Computed values

We ran rev-vdW-DF2 on substitutional Ge on the Al site in ZrNbAlC (P-3m1, No. 164) (1 out of 8) (remark: doubtful: it includes the strain energy of another functional's geometry) and found that its ΔE_sub is -0.41 eV. When infinite-layer SrCuO2 (P4/mmm, No. 123) is calculated with r²SCAN+D4, the D(E) averaged from about 0.4 eV below to about 0.4 eV above EF is 0.185 states/eV per atom. We ran SevenNet-l3i5 (machine-learned potential) on Co5Se8 (F-43m, No. 216) (remark: without LO-TO splitting) and found that its highest phonon wavenumber at q = 0 (without LO–TO splitting) is 252 cm⁻¹. When the (100) surface of Ta5Pt (C2/m) (4.8 Å film) is calculated with HISS, the work function is 3.58 eV. We ran PBEsol on MgSc2MnO6 (R-3, No. 148) and found that its heat of formation is -2.84 eV per atom. When substitutional Sb on the S site (site 1 of 3) in MgZn5S3Te3 (P3m1, No. 156) (1 out of 9) is calculated with r²SCAN, the lattice constant a is 4.092 Å, the cell length c is 20.67 Å, the mean distance between the dopant and its 4 nearest neighbours is 2.610 Å and the relative change in mean atomic volume is 1.596 %. We ran PBEsol on ordered Rb0.5Na0.5PbAs (P3m1, No. 156) (remark: doubtful: the gap is so narrow that the bands may be inverted) and found that its conduction-band effective mass is 0.24 m₀. When Y2VIr3 (R-3m) is calculated with r²SCAN-L, the D(E) averaged from about 0.4 eV below to about 0.4 eV above EF is 0.591 states/eV per atom.